First-principles data

According to HSE06 on r2SCAN geometries, Si-site W impurity at the Lomer edge dislocation with C core in SiC (silicon carbide) (#216) (Burgers vector 1/2⟨110⟩, line along ⟨110⟩, glide plane (001), core structure: 5/7 ring, one defect per 12.3 Å of line) (remark: the same calculation in r2SCAN missed its lab check in Si; may be much too strong, as the cell's other dislocations add to the shear; the crystal between the cell's cores is strongly sheared) has a binding energy to the dislocation in charge state +1 (positive = attractive) of 1.14 eV, a binding energy to the dislocation in charge state +2 (positive = attractive) of 0.83 eV and a binding energy to the dislocation in charge state 0 (positive = attractive) of 1.70 eV.
According to r2SCAN meta-GGA, interstitial helium atom at a 90° Shockley partial dislocation in Si (silicon) (#227) (Burgers vector 1/6⟨112⟩, line along ⟨110⟩, glide plane (111), core structure: glide set, with the single-period reconstruction, one defect per 15.4 Å of line) (remark: this method missed its lab check; the clean core has a lower form, which was corrected for) has a binding energy to the dislocation (positive = attractive) at a Fermi level 0.08 eV above the VBM of 0.39 eV and a binding energy to the dislocation (positive = attractive) at a Fermi level 0.59 eV above the VBM of 0.39 eV.
At the dielectric-dependent r2SCAN hybrid on r2SCAN geometries level, As-site N at a perfect (undissociated) screw dislocation in GaAs (gallium arsenide) (#216) (Burgers vector 1/2⟨110⟩, line along ⟨110⟩, core structure: glide set, reconstructed with a double period, one defect per 16.0 Å of line) (remark: the same calculation in r2SCAN missed its lab check in Si) shows a binding energy to the dislocation in charge state 0 (positive = attractive) of 0.64 eV.
At the HSE06 on r2SCAN geometries level, interstitial Na at the threading edge (a-type) dislocation in GaN (P63mc) (Burgers vector 1/3⟨11-20⟩, line along [0001], glide plane (1-100), core structure: 5/7 ring, one defect per 10.4 Å of line) (remark: the same calculation in r2SCAN missed its lab check in Si) shows a binding energy to the dislocation (positive = attractive) at a Fermi level 1.6 eV above the VBM of 3.27 eV and a binding energy to the dislocation (positive = attractive) at a Fermi level 2.8 eV above the VBM of 4.62 eV.
According to HSE06 on r2SCAN geometries, Se on P's site at the In core of the 90° Shockley partial in InP (F-43m) (Burgers vector 1/6⟨112⟩, line along ⟨110⟩, glide plane (111), core structure: glide set, with the double-period reconstruction, one defect per 16.7 Å of line) (remark: the same calculation in r2SCAN missed its lab check in Si; includes the potential of a charged line, which depends on the cell) has a binding energy to the dislocation (positive = attractive) at a Fermi level 0.82 eV above the VBM of 0.53 eV and a binding energy to the dislocation (positive = attractive) at a Fermi level 1.35 eV above the VBM of 0.53 eV.
According to r2SCAN meta-GGA, P dopant on the Ge lattice site at the Shockley partial with 90° between its line and Burgers vector in Ge (germanium) (#227) (Burgers vector 1/6⟨112⟩, line along ⟨110⟩, glide plane (111), core structure: glide set, with the single-period reconstruction, one defect per 16.1 Å of line) (remark: this method missed its lab check in Si) has a binding energy to the dislocation (positive = attractive) at a Fermi level 0.02 eV above the VBM of 0.39 eV and a binding energy to the dislocation (positive = attractive) at a Fermi level 0.25 eV above the VBM of 0.63 eV.